Si<sub>2</sub>CGe in Pmc2<sub>1</sub>, orthorhombic by WC => density of states within about 0.4 eV of the Fermi level 0.097 states/eV per atom
(100)-oriented perovskite ZnGeO<sub>3</sub> surface in Pnma, orthorhombic, 7.6 Å slab by HSE12s => computed band gap 3.62 eV